First-principles data

| Formula | Space group | Functional | Lowest optical phonon at the zone centre (negative if imaginary) [cm⁻¹] | Mean electronic relative permittivity | Long-wavelength refractive index (mean over directions) | Birefringence (extraordinary less ordinary index) |
|---|---|---|---|---|---|---|
| MgAg2SiS4 | I-42m | r2SCAN+D3(BJ) | 49.00 | 5.314 | 2.305 | 0.147 |